Computed values

When monoclinic Co4SiGe3 in Cm is calculated with DFT-r2SCAN, the volume is 12.5 Å³/atom.
We ran DFT-r2SCAN on double perovskite Sr2CuOsO6 and found that its lattice constant a is 5.322 Å, its lattice constant c is 8.671 Å, its density is 7.100 g/cm³, its mean distance to the nearest neighbour is 2.060 Å and its shortest distance between two atoms is 1.900 Å.
We ran DFT-HSE06 on a substitutional Bi impurity at the Mo site in rhombohedral MoAl5 in R-3c (substitution level 1/8) and found that its density of states within about 0.4 eV of the Fermi level is 0.289 states/eV per atom.
When Sb6S2Te7 in P-1 is calculated with HSE06+D3(BJ), the theoretical gap between filled and empty levels is 0.129 eV.
When cubic LiCaCoH6 in F-43m is calculated with DFT (LDA), the mean electron mass is 0.63 m_e.
We ran DFT-r2SCAN on a neutral Ge antisite on the Hf site in trigonal HfRhGe in P31m (27-atom cell, chemical potentials of the pure elements) and found that its defect formation energy is 2.96 eV.
We ran DFT-HSE06 on Pb4Cd2TeSSe4 in C2 and found that its energy of formation is -0.55 eV/atom.
When La5NiTe2 in Pbam is calculated with DFT-r2SCAN, the volume is 30.9 Å³/atom.
When the (101) surface of CaCu8As4 in I4/m (10.7 Å film) is calculated with r²SCAN+rVV10, the work function is 4.96 eV.
We ran DFT-PBEsol on a neutral Zr vacancy in cubic Ba2ZrGeO6 in Fm-3m (40-atom cell, chemical potentials of the pure elements) and found that its defect formation energy is 14.93 eV.
We ran PET-OMat-S (machine-learned potential) on a substitutional Au impurity at the Ir site in cubic Ca4Ir in Pm-3m (substitution level 1/8) and found that its substitution energy is -1.07 eV.
When tetragonal TlCuMnSe2 in I-4m2 is calculated with r²SCAN0 (remark: not the ground state), the theoretical widest gap near the Fermi level is 2.244 eV, the theoretical gap between filled and empty levels is 2.244 eV and the largest spin moment on one atom is 4.513 μB.
When a substitutional Zn impurity at the Cu site in orthorhombic BaLaCuS3 in Pnma (substitution level 1/8) is calculated with DFT-HSE06, the substitution energy is 0.60 eV.
We ran r²SCAN+SOC on a substitutional In impurity at the Y site in tetragonal YZrN2 in P4/mmm (substitution level 1/8) and found that its density of states within about 0.4 eV of the Fermi level is 0.217 states/eV per atom.
We ran r²SCAN+SOC on tetragonal YSc2AlC in P4/mmm (remark: doubtful: the average over energy may be far from the value at the Fermi level itself, and can even change the other way) and found that its density of states within about 0.4 eV of the Fermi level is 0.295 states/eV per atom.
When Mg2SbAsTe4Br2 in Cm is calculated with DFT-PBEsol, the volume is 29.9 Å³/atom.
When a substitutional Pb impurity at the In site in monoclinic Ni2Au2In in C2/c (substitution level 1/6) is calculated with DFT-PBEsol, the density of states within about 0.4 eV of the Fermi level is 0.680 states/eV per atom.
We ran DFT-r2SCAN on Ga substituting for B (4-fold site) in VB3 in C2/m (1 in 18) (remark: doubtful) and found that its mean distance from the doped site to its 4 nearest neighbours is 2.052 Å.
We ran DFT-r2SCAN on orthorhombic Sc6Rh5Ge (0 0 1) in Immm (film thickness 20.5 Å) and found that its surface energy is 1.66 J/m2.
We ran optB86b-vdW on LaPtAuSi2 in P4/nmm (remark: doubtful: it includes the strain energy of another functional's geometry) and found that its energy of formation is -0.95 eV/atom.
We ran BEEF-vdW on a neutral Sc vacancy (site 4 of 6) in YSc6InN8 in R3m (48-atom cell) (remark: doubtful: the moment doesn't fit the electron count, so bands are partly filled on this k-mesh) and found that its net spin moment of the cell is 2.047 μB and its largest spin moment on one atom is 0.270 μB.
We ran DFT-r2SCAN on tetragonal BaMgAsF (1 0 0) in P4/nmm (film thickness 13.1 Å) and found that its ionization energy is 3.83 eV.
We ran HSEsol on the (010) surface of Cd3S2Se in Cc (3.6 Å film) and found that its theoretical band gap is 2.82 eV.
We ran DFT-HSE06 on a film with its surfaces parallel to the (10-11) planes of Zn4Al (~10 Å slab cut parallel to {733} of the cubic parent structure, with Cd occupying the outermost Zn sites) and found that its work function is 4.21 eV.
We ran r²SCAN+rVV10 on a substitutional Sn impurity at the Tl site in monoclinic Na2TlFeO4 in P2/m (substitution level 1/4) (remark: doubtful) and found that its net spin moment of the cell is 0.000 μB and its largest spin moment on one atom is 3.959 μB.
When a nanosheet of orthorhombic platinum disulfide (PtS2) in Pbca (thickness of 3 layers) is calculated with DFT-HSE06, the ionization energy is 5.90 eV.
When a neutral Ni interstitial in KNiRhCl6 in P312 (27-atom cell, from the pure elements) is calculated with mBEEF (remark: doubtful: it includes the strain energy of another functional's geometry), the defect formation energy is 2.21 eV.
When tetragonal BeCdSe2 (1 1 0) in I-42d (film thickness 8.0 Å) is calculated with HSEsol, the ionization energy is 6.53 eV.
When a neutral Zr antisite on the Bi site in hexagonal Zr4ZnC2Bi in P-6m2 (32-atom supercell) is calculated with r²SCAN+D3(BJ)-ATM, the density of states within about 0.4 eV of the Fermi level is 0.620 states/eV per atom.
We ran r²SCAN+SOC on Mg2WPd9 in P4/mmm and found that its density of states within about 0.4 eV of the Fermi level is 0.631 states/eV per atom.
When a substitutional Na impurity at the Pb site (site 4 of 4) in monoclinic Pb7STe6 in C2/m (substitution level 1/21) is calculated with DFT-HSE06, the theoretical widest gap near the Fermi level is 1.152 eV and the theoretical gap between filled and empty levels is 0.000 eV.
When a neutral P-on-Al antisite (site 2 of 2) in InGa2Al3P6 in P-4m2 (24-atom cell, from the pure elements) is calculated with DFT-PBEsol, the defect formation energy is 2.82 eV.